Computed values

When CaYPS (R3m) is calculated with DFT (PBEsol), the ΔHf is -1.9 eV/atom.